First-principles data

[r2SCAN+U] Rb2KCeBr6 (P21/c): Ce magnetic moment = 1.01 μ_B
[r2SCAN] Nd2Co2Al (Immm): average volume per atom = 20.5 Å³ per atom
[r2SCAN] YbAc₂Mg (Fm-3m): interband part of Im ε(ω) at a photon energy of 3 eV = 10, interband part of Im ε(ω) at a photon energy of 5 eV = 2.4
[r2SCAN] Pt2NiAl (P4/mmm): magnetization M = 0.21 μ_B/atom
[r2SCAN+rVV10] Cs₃TlW₂S₈ (P-3m1): m* of holes parallel to the (001) plane = 1.3 m_0, c-axis hole effective mass = 22 m_0
[r2SCAN+rVV10] Na₂HgPdCl₆ (P1): nearest-neighbour Pd–Cl distance = 2.32 Å, nearest-neighbour Hg–Cl distance = 2.36 Å, nearest-neighbour Na–Cl distance = 2.69 Å
[r2SCAN+rVV10 shifted to the HSE06 gap] C₁₄H₁₃NO₆Zn (P-1): direct-transition absorption onset at α = 1 × 10⁴ cm⁻¹ = 4.04 eV, computed onset–gap separation (E_onset − E_gap) = 0.04 eV, direct-transition absorption onset at α = 10 × 10⁴ cm⁻¹ = 4.26 eV, linear absorption coefficient (direct transitions, 589 nm) = 0.00 per μm, ideal solar cell efficiency η (thickness L = 0.5 μm, direct absorption) = 0.0 %
[r2SCAN] TaNi5Cu2 (I4/mmm): bare plasma frequency ω_pl = 2.99 eV, root-mean-square Fermi velocity = 2.93 ×10⁵ m/s, ρ·λ = 18.5 ×10⁻¹⁶ Ω m², plasma frequency along the direction where it is lowest = 2.76 eV, maximum plasma frequency = 3.42 eV, product of resistivity and electron mean free path along the most favourable axis = 16.7 ×10⁻¹⁶ Ω m²
[r2SCAN+rVV10] LaAcBiN (P4/nmm): hull distance = 0.0 meV atom⁻¹, cohesive energy = 5.33 eV/atom, mass per unit volume = 8.43 g/cm3, heat of formation with spin-orbit effects included = -1.471 eV/atom
[r2SCAN] Ca₅AuZn₄ (P4/mmm): 5d-projected electron count per Au site in the occupied bands = 9.9, centroid of the occupied Au 5d PDOS (E_F = 0) = -4.71 eV, 3d-projected electron count per Zn site in the occupied bands = 10, centroid of the occupied Zn 3d PDOS (E_F = 0) = -7.16 eV
[r2SCAN] BaAlSi (P6₃/mmc): 5p-projected electron count per Ba site in the occupied bands = 6.0, centroid of the occupied Ba 5p PDOS (E_F = 0) = -13.75 eV, 3p-projected electron count per Al site in the occupied bands = 2.5, centroid of the occupied Al 3p PDOS (E_F = 0) = -3.00 eV, 3p-projected electron count per Si site in the occupied bands = 3.5, centroid of the occupied Si 3p PDOS (E_F = 0) = -2.66 eV
[HSE06] Rb₂Cd₂Te₂S (C2/m): computed band gap = 2.44 eV
[r2SCAN+U] K3WF8 (Cmc21): conduction-band density-of-states effective mass = 20 m_0, 300 K effective density of conduction-band states N_C = 2.3e+21 cm^-3, energy offset of the next same-spin conduction band = 0.00 eV, energy of the opposite-spin conduction band minimum above the CBM = 0.59 eV, hole density-of-states effective mass = 14 m_0, N_v at 300 K = 1.4e+21 cm^-3
[r2SCAN] TaMnFeCo (F-43m): real dielectric function ε_1(633 nm) = 10, dielectric loss factor ε″ at 633 nm wavelength = 26
[r2SCAN+rVV10 shifted to the HSE06 gap] C₁₂H₉BrCl₂N₂O₄ (P-1): long-wavelength limit of the optical refractive index n_∞ = 1.77, high-frequency dielectric constant ε_∞ = 3.12, index of refraction n for 589 nm light = 1.82, Δn (long-wavelength limit) = 0.230, Δn at 589 nm = 0.250, V_d = 20
[r2SCAN] Na₃Cr₂ZrSe₆ (C2/m): magnetization M = 0.58 μ_B/atom